Within r2SCAN, Mg on Si's site near Si on Co's site in CoSi2 (cobalt disilicide) (space group Fm-3m, no. 225) is found to have a ΔV_rel, 192-site supercell of 13.8 Å³, a nearest defect atom–Co distance of 2.39 angstrom and a net atomic charge of the Mg defect atom from Bader analysis of 1.59 e.